| Crystal | Symmetry | Functional | Result | measured |
|---|---|---|---|---|
| tetragonal NaAlSnS4 | I-4, tetragonal | r2SCAN+rVV10 | mass per unit volume 2.80 g/cm3; decomposition energy ΔE_d (compound minus competing phases) 40 meV atom⁻¹; E_coh 3.94 eV/atom | - |
| trigonal NaSr2N | P-3m1, trigonal | PBEsol | mass per unit volume 2.86 g/cm3; DOS at E_F 0.38 per eV per atom | - |
| cubic SrZrPt | F-43m, cubic | r2SCAN | mass per unit volume 7.70 g/cm3; decomposition energy ΔE_d (compound minus competing phases) 586 meV atom⁻¹; E_coh 4.61 eV/atom; DOS at E_F 1.03 per eV per atom | - |
| rhombohedral CaAgI3 | R-3c, rhombohedral | r2SCAN+rVV10 | mass per unit volume 4.67 g/cm3; decomposition energy ΔE_d (compound minus competing phases) 56 meV atom⁻¹; E_coh 3.11 eV/atom | - |
| orthorhombic Ra2PbBi2 | Immm, orthorhombic | r2SCAN+rVV10 | mass per unit volume 8.76 g/cm3; E_coh 3.10 eV/atom; DOS at E_F 0.412 per eV per atom | - |
| orthorhombic LiMgH3 | Pna21, orthorhombic | r2SCAN | mass per unit volume 1.24 g/cm3; decomposition energy ΔE_d (compound minus competing phases) 23 meV atom⁻¹; E_coh 2.38 eV/atom | - |
| tetragonal IrBe2 | I4/mmm, tetragonal | r2SCAN | mass per unit volume 11.58 g/cm3; decomposition energy ΔE_d (compound minus competing phases) 46 meV atom⁻¹; E_coh 5.47 eV/atom; DOS at E_F 0.19 per eV per atom | - |
| rhombohedral As2Te2Se | R-3m, rhombohedral | rev-vdW-DF2 | mass per unit volume 6.01 g/cm3; decomposition energy ΔE_d (compound minus competing phases) -14 meV atom⁻¹ | - |
| hexagonal LaY | P-6m2, hexagonal | r2SCAN | mass per unit volume 5.32 g/cm3 | - |
| orthorhombic Na2SrCdSb2 | Pmc21, orthorhombic | r2SCAN+rVV10 | mass per unit volume 4.66 g/cm3; decomposition energy ΔE_d (compound minus competing phases) -31 meV atom⁻¹; E_coh 2.62 eV/atom | - |
| rhombohedral Pd3Po2 | R32, rhombohedral | r2SCAN | mass per unit volume 10.62 g/cm3; decomposition energy ΔE_d (compound minus competing phases) 1 meV atom⁻¹; E_coh 3.56 eV/atom; DOS at E_F 0.32 per eV per atom | - |
| orthorhombic RbScZnPo3 | Cmcm, orthorhombic | r2SCAN+rVV10 | mass per unit volume 6.74 g/cm3; decomposition energy ΔE_d (compound minus competing phases) -29 meV atom⁻¹; E_coh 3.26 eV/atom | - |
| tetragonal ThZrSn | P4/nmm, tetragonal | r2SCAN | mass per unit volume 8.84 g/cm3; decomposition energy ΔE_d (compound minus competing phases) -7 meV atom⁻¹; E_coh 5.51 eV/atom; DOS at E_F 0.74 per eV per atom | - |
| orthorhombic ZrBeB4 | Cmmm, orthorhombic | PBE | mass per unit volume 4.59 g/cm3; decomposition energy ΔE_d (compound minus competing phases) 12 meV atom⁻¹; E_coh 6.32 eV/atom; DOS at E_F 0.16 per eV per atom | - |
| cubic VCoGe | F-43m, cubic | r2SCAN | mass per unit volume 7.41 g/cm3; decomposition energy ΔE_d (compound minus competing phases) -95 meV atom⁻¹; E_coh 4.80 eV/atom | - |
| orthorhombic Na2PtH2 | Immm, orthorhombic | r2SCAN | mass per unit volume 5.85 g/cm3; decomposition energy ΔE_d (compound minus competing phases) 5 meV atom⁻¹; E_coh 2.88 eV/atom; DOS at E_F 0.10 per eV per atom | - |
| orthorhombic HfMnB4 | Cmmm, orthorhombic | PBE | mass per unit volume 8.75 g/cm3; decomposition energy ΔE_d (compound minus competing phases) 8 meV atom⁻¹; E_coh 6.57 eV/atom; DOS at E_F 0.29 per eV per atom | - |
| tetragonal BaIr2P2 | I4/mmm, tetragonal | r2SCAN | mass per unit volume 9.71 g/cm3; decomposition energy ΔE_d (compound minus competing phases) 29 meV atom⁻¹; E_coh 5.58 eV/atom; DOS at E_F 0.50 per eV per atom | - |
| rhombohedral AgScS2 | R-3m, rhombohedral | r2SCAN+rVV10 | mass per unit volume 4.70 g/cm3; decomposition energy ΔE_d (compound minus competing phases) 27 meV atom⁻¹; E_coh 4.80 eV/atom | - |
| Ba2MgF6 | Cmce | r2SCAN | mass per unit volume 5.14 g/cm3; E_coh 5.30 eV/atom | - |
| tetragonal LiBiSe2 | I41/amd, tetragonal | r2SCAN | mass per unit volume 6.34 g/cm3; decomposition energy ΔE_d (compound minus competing phases) 26 meV atom⁻¹; E_coh 3.02 eV/atom | - |
| orthorhombic YThB2N2 | Pmma, orthorhombic | r2SCAN | mass per unit volume 8.07 g/cm3; decomposition energy ΔE_d (compound minus competing phases) 32 meV atom⁻¹; E_coh 6.72 eV/atom; DOS at E_F 0.17 per eV per atom | - |
| SrAlGeH | P3m1 | r2SCAN | mass per unit volume 4.02 g/cm3; decomposition energy ΔE_d (compound minus competing phases) -60 meV atom⁻¹; E_coh 3.51 eV/atom | - |
| tetragonal Sc2AuSi2 | I4/mmm, tetragonal | r2SCAN | mass per unit volume 6.07 g/cm3; decomposition energy ΔE_d (compound minus competing phases) 325 meV atom⁻¹; E_coh 4.66 eV/atom; DOS at E_F 0.71 per eV per atom | - |
| orthorhombic LaIr2B2 | Fddd, orthorhombic | r2SCAN | mass per unit volume 11.80 g/cm3; decomposition energy ΔE_d (compound minus competing phases) -63 meV atom⁻¹; E_coh 6.96 eV/atom; DOS at E_F 0.41 per eV per atom | - |
| tetragonal NaAl2Ge | P4/nmm, tetragonal | r2SCAN | mass per unit volume 3.16 g/cm3; E_coh 3.20 eV/atom; DOS at E_F 0.228 per eV per atom | - |
| trigonal TlSO3Cl | P-3m1, trigonal | r2SCAN | mass per unit volume 3.44 g/cm3; decomposition energy ΔE_d (compound minus competing phases) 62 meV atom⁻¹; E_coh 3.63 eV/atom | - |
| CrB-type ScSi | - | r2SCAN | mass per unit volume 3.35 g/cm3; decomposition energy ΔE_d (compound minus competing phases) -78 meV atom⁻¹; E_coh 5.22 eV/atom; DOS at E_F 0.49 per eV per atom | density = 3.363 g/cm³ (X-ray) |
| rhombohedral YInTe3 | R3m, rhombohedral | optB86b-vdW | mass per unit volume 5.45 g/cm3; decomposition energy ΔE_d (compound minus competing phases) 29 meV atom⁻¹ | - |
| monoclinic LiSbSi2O6 | C2/c, monoclinic | r2SCAN+rVV10 | mass per unit volume 4.09 g/cm3; E_coh 5.66 eV/atom | - |
| MgAl2Te2S2 | R-3m | r2SCAN | mass per unit volume 3.50 g/cm3; decomposition energy ΔE_d (compound minus competing phases) 7 meV atom⁻¹; E_coh 3.82 eV/atom | - |
| ScSeCl | Pmmn | rev-vdW-DF2 | mass per unit volume 3.58 g/cm3; decomposition energy ΔE_d (compound minus competing phases) 14 meV atom⁻¹ | - |